Simulation summary

HSE06 run on CuPd2In [Fm-3m], cell parameters taken from HfPd2In finished: calculated band gap = 0.00 eV